Within r²SCAN, a neutral O-site vacancy (2-fold site) in ZnSiO3 (#155) (40 atoms per supercell, pure elements as reference) is found to have a defect formation enthalpy ΔHf of 6.5 eV.
Within r²SCAN, a neutral O-site vacancy (site 1 of 4) in MgV2P2O10 (#12) (30 atoms per supercell, pure elements as reference) is found to have a defect formation enthalpy ΔHf of 4.0 eV.
Within MS0, neutral In on the Al site (site 4 of 5) in InAl5P2As4 (#1) (24 atoms per supercell, pure elements as reference) (remark: doubtful: it includes the strain energy of another functional's geometry) is found to have a defect formation enthalpy ΔHf of 1.0 eV.
Within r2SCAN+D3(BJ)-ATM, a neutral native O interstitial in ordered Sn0.25Ge0.75O2 (#12) (36 atoms per supercell, pure elements as reference) is found to have a defect formation enthalpy ΔHf of 3.3 eV.
Neutral Ga on the P site in ordered In0.5Ga0.5P0.25As0.75 (#156) (32 atoms per supercell, pure elements as reference) was studied in HSE (remark: doubtful: it includes the strain energy of another functional's geometry), where its defect formation enthalpy ΔHf equals 2.3 eV.
A neutral native Se interstitial in AlSbSe4 (#12) (36 atoms per supercell, pure elements as reference) was studied in LDA (remark: doubtful: it includes the strain energy of another functional's geometry), where its defect formation enthalpy ΔHf equals -0.5 eV.
A neutral O-site vacancy (site 4 of 4) in monazite-type LaAsO4 (24 atoms per supercell, pure elements as reference) was studied in r2SCAN+D3(BJ)-ATM (remark: doubtful: it includes the strain energy of another functional's geometry), where its defect formation enthalpy ΔHf equals 2.7 eV.
Within r²SCAN, a neutral Cu vacancy (4-fold site) in La3Cu4P4 (Immm) (33-atom cell, from the pure elements) is found to have a defect formation enthalpy ΔHf of 0.0 eV.
Within r²SCAN, a neutral Mo-on-Li antisite in Li2MoOF5 (Cm) (27-atom cell, from the pure elements) (remark: doubtful) is found to have a defect formation enthalpy ΔHf of 4.5 eV.
A neutral H interstitial in TiV2Cr (P4/mmm) (32-atom cell, from the pure elements) was studied in SOGGA11 (remark: doubtful: it includes the strain energy of another functional's geometry), where its defect formation enthalpy ΔHf equals -0.4 eV.
Neutral Ni on the Zr site (11-fold site) in Zr2TiPd2Ni2As4 (#1) (33 atoms per supercell, pure elements as reference) was studied in r2SCAN+rVV10, where its defect formation enthalpy ΔHf equals 3.6 eV.
A neutral Ba-on-Mg antisite (14-fold site) in Ba3SrMg4 (P4/mmm) (32-atom cell, from the pure elements) was studied in PET-OMAD-S (machine-learned potential), where its defect formation enthalpy ΔHf equals 0.4 eV.